| Formula | Space group | Case | Method | Remark | Surface energy [J/m2] |
|---|---|---|---|---|---|
| Sc₃GeS₂(112̄0) surface | P3̄m1 | 3.7 Å thick layer | MACE-MPA-0 (machine-learned potential) | - | 0.96 |
| WMoIrAg | Pmm2 | (010) surface, 6.7 Å film | hybrid DFT (HSE06) | doubtful: it includes the strain energy of another functional's geometry | 2.28 |
| TaWSi₄(1 1 0) surface | P4/mmm | 4.6 Å thick layer | r²SCAN+SOC | - | 2.25 |
| CaAgGa₄(1 1 0) surface | C2/m | 10.2 Å thick layer | DFT (r2SCAN) | doubtful: the cells may differ in a second way, such as a distortion that only some of them made, so their differences needn't come from the stated change | 0.73 |
| CoPtCu(1 0 0) surface | I4mm | 10.6 Å thick layer | PET-OMat-S (machine-learned potential) | - | 1.92 |
| Ca₂PdAu(1 1 0) surface | Fm3̄m | 12.5 Å thick layer | DFT-PBEsol | - | 0.76 |
| α-RuP4 | P21/c | (010) surface, 9.3 Å film | hybrid DFT (HSE06) | - | 1.95 |
| VCo₂Ga₃(1 1 0) surface | P4/mmm | 7.9 Å thick layer | DFT-PBEsol | - | 1.78 |
| In₃AlSb₄(1 0 0) surface | C2/m | 21.0 Å thick layer | hybrid DFT (HSE06) | doubtful: it includes the strain energy of another functional's geometry | 0.41 |
| Au₄CuGa₂(1 1 0) surface | Pbam | 10.9 Å thick layer | HSEsol | doubtful: it includes the strain energy of another functional's geometry | 1.00 |
| Mg₅ZnGa₄(1 1 0) surface | P4/mmm | 7.0 Å thick layer | DFT (LDA) | doubtful: it includes the strain energy of another functional's geometry | 0.87 |
| W₂TiSiC₄(112̄0) surface | P3m1 | 6.4 Å thick layer | PET-MAD-S 1.6 (machine-learned potential) | doubtful: the cells may differ in a second way, such as a distortion that only some of them made, so their differences needn't come from the stated change | 1.72 |